{"formula": "a-InGaZnO4", "case": "In atom (neighbours O at 2.07, 2.23, 2.23, 2.23 and 2.25 Å; H at 1.87 Å; nearest metal Ga at 3.02 Å; 1.87 Å from the defect) at interstitial H (charge -1; as H on metal; nearest metals Ga at 1.9 Å, In at 1.9 Å, Ga at 3.2 Å, Ga at 3.2 Å and Ga at 3.4 Å)", "xc": "r²SCAN", "remark": "such values missed their lab check, which had only other elements; a learned potential made the glass; usually not the lowest form at this charge; includes a lasting rearrangement of the glass", "¹¹⁵In quadrupole coupling C_Q (eQV_zz/h) [MHz]": 175, "quadrupole asymmetry parameter η": 0.23}